Simulation summary

Crystal	System	Method	Remark	Lower limit of log10 of the uptake rate on oxidised Mo over that on SiO$_{2}$ at 150 °C	Upper limit of the base-10 logarithm of the uptake rate on oxidised molybdenum relative to SiO$_{2}$ at 150 °C
non-crystalline MoO$_{3}$ bearing 4.1 surface OH per nm² as a stand-in for the native oxide of Mo metal in comparison with non-crystalline SiO$_{2}$ bearing 4.1 surface OH per nm²	initial uptake of dicarbonyl(methylcyclopentadienyl)(nitrosyl)molybdenum with no inhibitor, precursor pressure at the surface 10 Pa	transition-state theory on optB88-vdW//r2SCAN+rVV10 (no better than guessing on published processes)	r2SCAN+rVV10 missed its lab check on sticking probabilities; first steps on ideal surfaces, not a film's selectivity; one patch of a glass that a learned potential made; the limits are for a further step that takes 1 s or no time; the slab has a lower form; this approach missed its lab check on selectivity; uptake on oxidised Mo is rough	-1.9	9.2